GGA-PBEsol run on α-cristobalite SiO2(101) with 4.9 single silanols per nm², band of the antisymmetric Si-O stretch of O bonded to two Si (one mode per cell) at the reacting site before the step O-SiMe3* + SiCl4 → O-SiCl3* + SiMe3Cl (earlier: SiMe3(NMe2) binds at O-H and loses NMe2 as HNMe2), 1.6 nm² cell finished: mean length of the stretching bonds = 1.637 Å